Computed values

1. hydrogen-terminated Si(001)-2×1 surface, reaction SiH2(g) + H* → SiH3* (insertion in a surface bond) at a surface Si atom, periodic surface cell, 2.36 nm²: HSE06-D3(BJ)//r2SCAN+rVV10 (remark: not checked against measurements; a structure isn't fully relaxed) reaction energy (from the separated reactants to the product) -3.04 eV